crystal	symmetry	method	net moment [μB/atom]
SrPo	Fm-3m	r²SCAN+rVV10	0.00